DFT results

1. amorphous SiO2 presenting 1.4 free OH per nm², ligand transfer O* + SOBr2 → O-SOBr* + Br*, which hands Br to a top Si atom (originally bonded to 4 O), 1.45 nm² supercell: transition-state theory on r²SCAN+rVV10 (remark: not checked against measurements; a lower path may exist; one patch of a glass that a learned potential made; the barrier may be largely the molecule's release from another site; the site is in a strained three-membered ring; the surface is metastable, as it has a lower form) log10 of the rate per empty site in s⁻¹ for gas-phase reactant at 1 Torr crossing the barrier at 150 °C -12.1, log10 of the rate per empty site in s⁻¹ for gas-phase reactant at 1 Torr crossing the barrier at 250 °C -9.8, log10 of the rate per empty site in s⁻¹ for gas-phase reactant at 1 Torr crossing the barrier at 350 °C -8.3, common logarithm of the elementary-step rate constant in s⁻¹ at 150 °C, referenced to the adsorbed state -7.4, common logarithm of the elementary-step rate constant in s⁻¹ at 250 °C, referenced to the adsorbed state -3.5, common logarithm of the elementary-step rate constant in s⁻¹ at 350 °C, referenced to the adsorbed state -0.8